Calculated properties

| compound | space group | case | method | remark | result |
|---|---|---|---|---|---|
| (101)-oriented SrMnSb2 surface | P4/nmm, no. 129 | 8.1 Å film | DFT-PBEsol | not the ground state | ⟨dNN⟩ 2.790 angstrom; height difference between the highest and lowest nuclei in the film 6.340 angstrom; shortest interatomic distance 2.418 angstrom |
| (100)-oriented Fe2Co2Al7 surface | C2/m, no. 12 | 8.9 Å film | DFT-r2SCAN | - | electronic DOS in a window of about ±0.2 eV centered on the Fermi energy 0.397 states/eV per atom; max. atomic spin moment ms 3.129 μB |
| Au2Sn3 | R-3c, no. 167 | - | DFT-r2SCAN | - | a 7.287 angstrom; c-axis lattice parameter 16.27 angstrom; mass density 9.987 g/cc; ⟨dNN⟩ 2.714 angstrom; shortest interatomic distance 2.714 angstrom |
| La2SeF2Cl2 | R-3m, no. 166 | - | rVV10 | without LO-TO splitting | highest phonon wavenumber at q = 0 (without LO–TO splitting) 313 cm-1 |
| RhPoBr | C2/m | sheet, 1 layer | HSE06+D3 | - | ionization potential 5.9 eV |
| La2WO6 | P2_1/c, no. 14 | - | DFT-PBEsol | - | Voigt–Reuss–Hill shear modulus 32.31 GPa; polycrystalline Young's modulus (Hill) 81.65 GPa; Hill-averaged Poisson ratio 0.264 |
| WMo3S2Te6 | Cm, no. 8 | - | r2SCANh | - | computed largest energy gap near the Fermi level 0.998 eV; computed occupied-unoccupied gap 0.998 eV |
| Hf3ZrCo4Zn4 | Cm, no. 8 | - | vdW-DF2 | - | electronic DOS in a window of about ±0.4 eV centered on the Fermi energy 0.587 states/eV per atom |
| titanium(III) chloride (TiCl3) | C2/c, no. 15 | two-dimensional structure, 2 layers | DFT (LDA) | doubtful: the smearing may have much effect on the result | net magnetization 0.2 Bohr magnetons per atom |
| LiFeSi2O6 | C2/c, no. 15 | - | PBE0-1/3 | not the ground state | computed largest energy gap near the Fermi level 6.024 eV; computed occupied-unoccupied gap 6.024 eV; max. atomic spin moment ms 4.224 μB |
| SnSSe | P63mc | sheet, 3 layers | PBE0@PBE | doubtful | EA 5.4 eV |
| HfZr2B6 | P6/mmm, no. 191 | Ti_Zr, 1 in 12 | MACE-MPA-0 (machine-learned potential) | - | ΔE_sub 0.2 eV |
| Ni2InO4 | I4_1/amd, no. 141 | - | r2SCAN-L | - | electronic DOS in a window of about ±0.4 eV centered on the Fermi energy 0.372 states/eV per atom; spin polarization ratio near the Fermi energy 99.49 %; max. atomic spin moment ms 1.232 μB |
| Al2Ga3P2As3 | Cm, no. 8 | - | WC | doubtful: it includes the strain energy of another functional's geometry | E_form -0.4 eV per atom |
| cubic perovskite SrFeO3 | Pm-3m | S substituting for O, 1 in 24 | PBEsol+DMFT | - | largest long-lived d-shell local moment in the paramagnetic state 3.761 μB; max. d-shell μ_inst 3.920 μB |
| UPdGa | P31m, no. 157 | neutral V_U, 27-atom cell, from the pure elements | DFT-PBEsol | - | defect formation energy 1.5 eV |
| B24AuSi7 | P1, no. 1 | far pair | CHGNet 0.3.0 (machine-learned potential) | doubtful: the cells may differ in a second way, such as a distortion that only some of them made, so their differences needn't come from the stated change | pair binding energy (negative = bound) -0.149 eV |
| KNa2LaCl6 | R3, no. 146 | neutral V_Cl (site 2 of 2), 30-atom cell, from the pure elements | BLYP | doubtful: it includes the strain energy of another functional's geometry | defect formation energy 4.2 eV |
| Ru3Ga | P6_3/mmc, no. 194 | - | DFT-r2SCAN | doubtful: the average over energy may be far from the value at the Fermi level itself, and can even change the other way | electronic DOS in a window of about ±0.4 eV centered on the Fermi energy 1.260 states/eV per atom |
| Fr2PtTe2 | Immm, no. 71 | neutral V_Pt, 35-atom cell | DSH | - | computed occupied-unoccupied gap 1.333 eV; net spin magnetic moment per cell 2 μB; max. atomic spin moment ms 0.322 μB |
| Zr2InSn | P4/mmm, no. 123 | neutral V_Sn, 32-atom cell | DFT-r2SCAN | - | mean outward relaxation of the nearest neighbours around the defect -0.041 angstrom; maximum host-atom displacement 0.115 angstrom |
| (001)-oriented RuSnSe surface | P2_1/c, no. 14 | 8.8 Å film | DFT-PBEsol | - | work function φ 4.6 eV |
| Li6P2Te3Se5 | P1, no. 1 | - | DFT-PBEsol | - | compression modulus 22 GPa |
| Ga4Al4ON7 | R3m, no. 160 | middle pair | DFT-HSE06 | - | computed largest energy gap near the Fermi level 2.857 eV; computed occupied-unoccupied gap 0.000 eV |
| Mg2Cd3Se2Te3 | Cm, no. 8 | - | DFT-PBEsol | without LO-TO splitting | highest phonon wavenumber at q = 0 (without LO–TO splitting) 272 cm-1 |
| BaSrScTiO6 | F-43m, no. 216 | - | AM05 | - | E_form -3.0 eV per atom |
| Nb4AlC2As | P-6m2 | - | DFT-r2SCAN | - | a 3.229 angstrom; c-axis lattice parameter 12.86 angstrom |
| Ag3Te2 | P-421m | (101) surface, 8.3 Å film | DFT-HSE06 | - | electronic DOS in a window of about ±0.2 eV centered on the Fermi energy 0.441 states/eV per atom |
| ZrRhAs | F-43m | neutral Zr vacancy, 24-atom cell, from the pure elements | MACE-MPA-0 (machine-learned potential) | - | defect formation energy 3.4 eV |
| Ra2PbTeO6 | Fm-3m, no. 225 | - | DFT-PBEsol | - | computed largest energy gap near the Fermi level 1.576 eV; computed occupied-unoccupied gap 1.576 eV |
| (110)-oriented Cd2OTe surface | I-42d, no. 122 | 8.2 Å film | TM | - | computed minimum direct band gap 0.715 eV |
| Pt2Pd3Cu | P4/mmm | (101) surface, 10.7 Å film | r2SCAN+SOC | - | work function φ 4.9 eV |